{"formula": "CuZn2GaTe4", "sg": "I-42m", "case": "-0.8% biaxial strain in the (100) plane", "xc": "PBEsol", "strain energy [meV/atom]": 0.777, "mean in-plane normal stress in the tension-positive convention [GPa]": -0.574}
{"formula": "MgAl₂O₄ spinel", "case": "ε = +2.4% along [111], all other strain components zero", "xc": "r2SCAN", "strain energy [meV/atom]": 6.710, "uniaxial stress (tension positive) [GPa]": 9.367}
{"formula": "Heusler HfPd₂Sn", "case": "-0.8% equibiaxial strain in (001)", "xc": "SevenNet-l3i5 (machine-learned potential)", "strain energy [meV/atom]": -0.169, "mean in-plane normal stress in the tension-positive convention [GPa]": 0.182}
{"formula": "intermetallic Hf₃Fe₂Ni", "sg": "P4/mmm", "case": "+3% strain applied along the [100] axis", "xc": "WC", "remark": "doubtful", "strain energy [meV/atom]": 9.042}
{"formula": "CdZn₅S₄Se₂", "sg": "P3m1", "case": "under +2.25% shear between [0001] and [112̄0]", "xc": "Stillinger-Weber (force field)", "strain energy [meV/atom]": 1.047, "shear stress [GPa]": 0.696}
{"formula": "TiSiO₄", "sg": "I4̄", "case": "-1.5% equibiaxial strain in (001)", "xc": "PBEsol", "remark": "doubtful: the cell's symmetry or starting geometry may have kept it from a lower structure", "strain energy [meV/atom]": 2.530, "mean in-plane normal stress in the tension-positive convention [GPa]": -1.203}
{"formula": "HP3-SiS₂", "case": "under +3.38% shear between [110] and [001]", "xc": "r2SCAN", "strain energy [meV/atom]": 2.896, "shear stress [GPa]": 1.229}
{"formula": "α-quartz SiO2", "sg": "P3221", "case": "+1.5% uniaxial strain along [0001], other dimensions held", "xc": "r2SCAN", "strain energy [meV/atom]": 0.928, "uniaxial stress (tension positive) [GPa]": 1.551}
{"formula": "Mo2CrS2Se4", "sg": "P3m1", "case": "-1% biaxial strain in the (0001) plane", "xc": "LDA+U", "remark": "not the ground state; doubtful", "strain energy [meV/atom]": 2.862, "mean in-plane normal stress in the tension-positive convention [GPa]": -2.353}
{"formula": "cadmium tin oxide Cd₂SnO₄", "sg": "Pbam", "case": "under +2.4% shear between [001] and [010]", "xc": "CHGNet 0.3.0+D3(BJ) (machine-learned potential)", "strain energy [meV/atom]": 0.932, "shear stress [GPa]": 0.917}
{"formula": "1T-HfSe2", "sg": "P-3m1", "case": "-0.75% biaxial strain in the (0001) plane", "xc": "r2SCAN+rVV10", "strain energy [meV/atom]": 1.427, "mean in-plane normal stress in the tension-positive convention [GPa]": -1.155}
{"formula": "spinel CdIn2O4", "sg": "Fd-3m", "case": "-1% biaxial strain in the (110) plane", "xc": "PET-OMat-S (machine-learned potential)", "strain energy [meV/atom]": 1.787, "mean in-plane normal stress in the tension-positive convention [GPa]": -1.940}
{"formula": "tetradymite-type Sb₂SeTe₂", "sg": "R3̄m", "case": "under +4.5% shear between [11̄00] and [0001]", "xc": "rVV10", "strain energy [meV/atom]": 3.783, "shear stress [GPa]": 0.727}
{"formula": "gallium nitride GaN", "case": "+2% biaxial strain in (101̄0), no Poisson relaxation", "xc": "r2SCAN", "strain energy [meV/atom]": 12.48, "mean in-plane normal stress in the tension-positive convention [GPa]": 8.700}
{"formula": "MAX-phase Nb₂GaC", "case": "+0.8% equibiaxial strain in (101̄0)", "xc": "CHGNet 0.3.0 (machine-learned potential)", "strain energy [meV/atom]": 0.522, "mean in-plane normal stress in the tension-positive convention [GPa]": 0.710}
{"formula": "BaLaNO", "sg": "R3m", "case": "+1.5% biaxial strain in (101̄0), no Poisson relaxation", "xc": "PBEsol+D4", "strain energy [meV/atom]": 5.581, "mean in-plane normal stress in the tension-positive convention [GPa]": 3.002}
{"formula": "Ba₂HoSbO₆", "sg": "Fm3̄m", "case": "-3% equibiaxial strain in (001)", "xc": "PET-OMat-S (machine-learned potential)", "remark": "not the ground state", "strain energy [meV/atom]": 27.60, "mean in-plane normal stress in the tension-positive convention [GPa]": -10.28}
{"formula": "rhombohedral LaGaO₃", "sg": "R3̄c", "case": "-2% strain applied along the [0001] axis", "xc": "r2SCAN", "strain energy [meV/atom]": 4.356, "uniaxial stress (tension positive) [GPa]": -5.814}
{"formula": "In3GaN2As2", "sg": "Cm", "case": "-1% biaxial strain in the (010) plane", "xc": "r2SCAN", "strain energy [meV/atom]": 2.291, "mean in-plane normal stress in the tension-positive convention [GPa]": -1.864}
{"formula": "ordered Ta₀.₅Nb₀.₅As₀.₅P₀.₅", "sg": "Pc", "case": "+0.5% equibiaxial strain in (010)", "xc": "Hartree-Fock", "strain energy [meV/atom]": 1.120, "mean in-plane normal stress in the tension-positive convention [GPa]": 2.097}
{"formula": "sodium strontium lead chloride Na₂SrPbCl₆", "sg": "R3", "case": "under +1.12% shear between [112̄0] and [11̄00]", "xc": "PET-OMat-S (machine-learned potential)", "strain energy [meV/atom]": 0.107, "shear stress [GPa]": 0.097}
{"formula": "intermetallic La₇In", "sg": "Fm3̄m", "case": "+1.5% strain applied along the [110] axis", "xc": "PET-MAD-S 1.6 (machine-learned potential)", "remark": "doubtful: this method may have relaxed the cell to another structure than the given one", "strain energy [meV/atom]": -2.932, "uniaxial stress (tension positive) [GPa]": -0.698}
{"formula": "intermetallic Mg₄CuGa", "sg": "I422", "case": "+3% equibiaxial strain in (100)", "xc": "PET-MAD-S 1.6 (machine-learned potential)", "strain energy [meV/atom]": 6.931, "mean in-plane normal stress in the tension-positive convention [GPa]": 1.843}
{"formula": "ST12 Ge", "case": "+3% biaxial strain in (001), no Poisson relaxation", "xc": "LDA", "strain energy [meV/atom]": 19.16, "mean in-plane normal stress in the tension-positive convention [GPa]": 4.877}